Computed values

N<sub>4</sub>Sc<sub>2</sub>SnZn (No. 82), cell parameters taken from ZnAl<sub>2</sub>SnN<sub>4</sub>; r²SCAN (remark: without LO-TO splitting); top optical phonon 766 cm⁻¹